Calculated properties

ωB97M-V//r²SCAN+rVV10 gives the reaction La* + 3 Cl* + en(g) → La vacancy + LaCl3(en)(g) (en = ethylenediamine) at a top La atom (originally bonded to 8 Cl) on LaCl₃(101̄0) (1.96 nm² cell) (remark: not checked against measurements) an overall reaction energy per removed atom of 3.25 eV. RPBE//r²SCAN+rVV10 predicts that the reaction Zr* + 4 F* + 3 Hdmae(g) → Zr vacancy + ZrF(dmae)3(g) + 3 HF(g) (dmae = 2-dimethylaminoethoxide) at a top Zr atom (originally bonded to 6 F) on (100) surface of β-ZrF₄ (1.54 nm² cell) (remark: r2SCAN+rVV10 missed its lab check on which materials etch) has an overall reaction energy per removed atom of 2.45 eV.